formula, space group, functional, density [g/cm³]
IBr2Cl, Pmma, rev-vdW-DF2, 4.11